{"formula": "gaseous Cu(MeCp)2⁺", "case": "triplet, cation of: bis(methylcyclopentadienyl)copper", "xc": "ωB97X-D3(BJ)", "remark": "a ground state's spin is unsure", "q_Hirshfeld(Cu) [e]": 0.59, "Hirshfeld charge on each methylcyclopentadienyl ligand [e]": 0.20, "Hirshfeld spin population on the Cu atom": 0.51, "Hirshfeld spin population on each methylcyclopentadienyl ligand": 0.75}